{"formula": "α-aluminum(III) oxide", "case": "N_{O}, charge state +2, total spin 1/2, approximate point group C1", "xc": "HSE06", "sum of Al atomic spin populations [electrons]": 0.03, "sum of N atomic spin populations [electrons]": 0.73, "sum of O atomic spin populations [electrons]": 0.24}
{"formula": "wurtzite AlN", "sg": "P63mc", "case": "P on Al's site, charge +1, spin 1/2, about Cs symmetry", "xc": "DD-PBE0 on HSE06 geometries", "remark": "this charge is never the stable one", "sum of Al atomic spin populations [electrons]": 0.22, "sum of N atomic spin populations [electrons]": 0.41, "sum of P atomic spin populations [electrons]": 0.37}
{"formula": "rutile tin(IV) oxide", "sg": "P42/mnm", "case": "(Al_{Sn}–Vac_{O}) defect complex, net charge +2, electron spin 1/2, roughly Cs local symmetry", "xc": "HSE06", "sum of Al atomic spin populations [electrons]": -0.01, "sum of O atomic spin populations [electrons]": 1.02, "sum of Sn atomic spin populations [electrons]": -0.01}
{"formula": "indium gallium zinc oxide", "sg": "P2/m", "case": "(Al_{Zn}–Vac_{In}) defect complex, row-ordered Ga/Zn, charge state -1, S = 1/2, at the In site coordinated by 6 O (average distance 2.19 Å), approximately Cs symmetry", "xc": "PBEsol on HSE06 geometries", "sum of Al atomic spin populations [electrons]": 0.00, "sum of Ga atomic spin populations [electrons]": 0.00, "sum of In atomic spin populations [electrons]": -0.01, "sum of O atomic spin populations [electrons]": 0.95, "sum of Zn atomic spin populations [electrons]": 0.06}
{"formula": "wurtzite gallium mononitride", "case": "(Al_{Ga}–N_{i}) defect complex, defect charge +1, total spin 1, approximate point group Cs", "xc": "PBEsol on HSE06 geometries", "sum of Al atomic spin populations [electrons]": 0.04, "sum of Ga atomic spin populations [electrons]": 0.15, "sum of N atomic spin populations [electrons]": 1.80}
{"formula": "elemental silicon-I", "case": "(Al_{Si}–O_{i}) defect complex, net charge 0, electron spin 1/2, roughly Cs local symmetry", "xc": "DD-PBE0 on HSE06 geometries", "remark": "this charge is never the stable one; probably depends on the cell's size; sensitive to the k-mesh", "sum of Al atomic spin populations [electrons]": 0.10, "sum of O atomic spin populations [electrons]": 0.02, "sum of Si atomic spin populations [electrons]": 0.88}
{"formula": "monoclinic hafnium(IV) oxide", "case": "(Al_{Hf}–F_{O}) defect complex, +1 charge state, spin-1/2, at the O site with 3 Hf neighbors at an average distance of 2.08 Å, near-C1 symmetry", "xc": "PBEsol on HSE06 geometries", "remark": "a lower, rearranged state exists", "sum of Al atomic spin populations [electrons]": 0.00, "sum of F atomic spin populations [electrons]": 0.00, "sum of Hf atomic spin populations [electrons]": -0.02, "sum of O atomic spin populations [electrons]": 1.02}
{"formula": "rutile titanium(IV) oxide", "sg": "P42/mnm", "case": "(Al_{Ti}–Vac_{O}) defect complex, charge state 0, total spin 1/2, approximate point group C1", "xc": "HSE06", "sum of Al atomic spin populations [electrons]": 0.00, "sum of O atomic spin populations [electrons]": 0.05, "sum of Ti atomic spin populations [electrons]": 0.94}